Within MACE-MPA-0 (machine-learned potential), Zr2CSe MAX phase is found to have a Hill shear modulus of 88.33 GPa, a VRH Young's modulus of 221.7 GPa, an elastic stiffness coefficient c11 of 271.1 GPa, an elastic stiffness coefficient c12 of 86.43 GPa, an elastic stiffness coefficient c13 of 99.56 GPa and an elastic stiffness coefficient c33 of 243.9 GPa.
A sheet of InGaSe2 (two layers, turned 180°, Se over In) was studied in PBE0@PBE (remark: doubtful), where its valence band maximum below the vacuum level equals 6.45 eV.
Within PBE+D3(BJ), an atomically thin sheet of dithallium oxide (parallel-stacked bilayer, Tl on top of Tl) is found to have an electron affinity χ of 4.01 eV.
Within MACE-MPA-0 (machine-learned potential), ordered RuPtGe0.5Si1.5 (space group Pm) is found to have a volume of 14.9 Å3/atom.
Within optB88-vdW, an atomically thin sheet of diantimony triselenide (bilayer, 180° twist, Se on top of Se) is found to have an interlayer binding energy of the bilayer of 0.232 J m⁻².
An atomically thin sheet of ordered In0.5Ga0.5S was studied in LAK (remark: doubtful: it includes the strain energy of another functional's geometry), where its formation energy equals -0.77 eV atom⁻¹.
ordered YTa0.5Nb0.5O4 (space group P1) (1/1 superlattice) was studied in MACE-MPA-0 (machine-learned potential), where its B0 equals 145 GPa.
Within PBE, LaScTa2O8 (space group Cm) (remark: doubtful: it includes the strain energy of another functional's geometry) is found to have a formation energy of -3.15 eV atom⁻¹.
ordered Hg0.5Zn0.5Se0.5Te0.25S0.25 (space group P3m1) (1/1 superlattice) was studied in Stillinger-Weber (force field), where its B0 equals 67 GPa.
Within SevenNet-l3i5 (machine-learned potential), KLiTaNbO6 (space group R3) (1 + 1 superlattice) (remark: doubtful) is found to have a volume of 13.1 Å3/atom.
Within PBEsol, AlAg (space group Pmma) (1/1 superlattice) is found to have an average DOS within approximately ±0.4 eV of the Fermi level of 0.269 states/eV per atom.
An atomically thin sheet of ZrSSe (bilayer, 180° twist, S on top of S) was studied in HSEsol (remark: doubtful), where its electron affinity χ equals 5.14 eV.